Calculated properties

PBEsol ΔSCF on r²SCAN+rVV10 geometries predicts that a surface Ru atom (bonded to 6 Al and 4 Ru, and to S of the adsorbate; 0.1 Å above the adsorbate-free surface's top heavy atom) beside reacted EtSH (split into C2H5S (on Ru) and H (on Ru)) on bare (110) face of RuAl (coverage 1.00 per nm²) (remark: its lab check passed, but had no case like this; other products may be lower) has a Ru 3d5/2 binding energy shift relative to the substrate peak of 0.30 eV.